With r2SCAN+rVV10, we obtain for tetragonal NbCO$_{4}$ (space group P4$_{2}$/mnm) an energy of formation of -2.16 eV per atom. Calculations on tetragonal BaGdO (space group P4/nmm) with DFT-r2SCAN yield an energy of formation of -2.01 eV per atom. Calculations on rhombohedral MnV$_{2}$S$_{3}$ (space group R$\bar{3}$c) with DFT-r2SCAN yield an energy of formation of -1.23 eV per atom. Calculations on triclinic Al$_{2}$NbVTe$_{6}$ (space group P$\bar{1}$) with r2SCAN+rVV10 yield an energy of formation of -0.54 eV per atom. With DFT-r2SCAN, we obtain for triclinic BaCrHfO$_{6}$ (space group P$\bar{1}$) an energy of formation of -2.93 eV per atom. With DFT-r2SCAN, we obtain for tetragonal MgInO$_{2}$ (space group P4/nmm) an energy of formation of -2.22 eV per atom. Calculations on trigonal FeAlSb (space group P3m1) with r2SCAN+rVV10 yield an energy of formation of 0.03 eV per atom. With r2SCAN+rVV10, we obtain for Pd3Hg5Te (space group Pnma) an energy of formation of -0.20 eV per atom. Calculations on BiSc3O6 (space group R3) (no spin) with r2SCAN+rVV10 yield an energy of formation of -3.21 eV per atom. With r2SCAN+rVV10, we obtain for monoclinic AlTaWO$_{7}$ (space group C2/m) an energy of formation of -2.88 eV per atom. With DFT-r2SCAN, we obtain for tetragonal BaMg$_{2}$Sn (space group P4/nmm) an energy of formation of -0.50 eV per atom. Calculations on tetragonal ScZnGe$_{2}$ (space group P4/nmm) (without spin polarization) with DFT-r2SCAN yield an energy of formation of -0.44 eV per atom. With r2SCAN+rVV10, we obtain for triclinic TiGeNbTe$_{4}$ (space group P$\bar{1}$) an energy of formation of -0.59 eV per atom. Calculations on Ge2NbO6 (space group P21/c) with DFT-r2SCAN yield an energy of formation of -2.13 eV per atom. Calculations on MgTi14O25 (space group P1) with r2SCAN+U yield an energy of formation of -3.23 eV per atom. With DFT-r2SCAN, we obtain for tetragonal NbPt$_{3}$ (space group I4/mmm) an energy of formation of -0.71 eV per atom.